Calculated properties

Task: estimate the r2SCAN result for an AgHgSF(111) slab (space group Pmma, No. 51).
Answer: surface energy γ 0.29 J/m2

Task: estimate the r2SCAN result for the (100) surface of Mn2CrSbO6 (space group P21/c).
Answer: surface energy γ 0.95 J/m2

Task: estimate the r2SCAN result for a ZrSnO4(111) slab (space group P2/c, No. 13).
Answer: surface energy γ 1.35 J/m2

Q: What does r2SCAN give for a BaYCuTe3(130) slab (space group Cmcm, No. 63)?
A: The surface energy γ is 0.35 J/m2.

Q: What does r2SCAN give for the (210) surface of GaTa4Se8 (space group F-43m)?
A: The surface energy γ is 0.50 J/m2.

Q: What does r2SCAN give for a NiRh2(110) slab (space group Immm, No. 71)?
A: The surface energy γ is 2.03 J/m2.

Task: estimate the r2SCAN result for a Ca2Rh12Sb7(12-31) slab (space group P-6, No. 174).
Answer: surface energy γ 1.26 J/m2

Task: estimate the r2SCAN result for the (201) surface of SrTi2O5 (space group C2).
Answer: surface energy γ 1.02 J/m2